Calculated properties

rhombohedral BTO [R3m], Ca_Ti defect by DD-RSH-CAM -> d_min(Ca–O), q = 0 2.22 Å, magnitude of the Ca displacement from its lattice site for defect charge 0 0.16 Å, d_min(Ca–O), q = -2 2.24 Å, magnitude of the Ca displacement from its lattice site for defect charge -2 0.14 Å